monoclinic hafnium(IV) oxide (P21/c), In(Hf) defect, total spin moment of 1 μB in the 0 charge state and 0 μB in the -1 charge state; r²SCAN (remark: the same atoms are lower as another defect; depends on the cell's size; such energies were too low in their lab check); vertical emission energy if radiative (electron capture at charge 0): 4.17 eV